Computed values

We ran rev-vdW-DF2 on the CH3CNHCH adsorbate on the Co/Si-terminated CoSi2(110) facet and found that its d(C–C) in the adsorbate is 1.50 angstrom.